We ran TASK on N on C's site with added H near the interface of nitrided SiO2 on the polar faces of 4H-SiC (interface 1 of nitrided SiO₂ on Si-face 4H-SiC (0001), 3.8 Å into the 4H-SiC) (remark: one site in one model; its depth differs with its charge; the same calculation in HSE06 missed its lab check) and found that its +2/0 CTL referenced to the 4H-SiC VBM is 1.08 eV.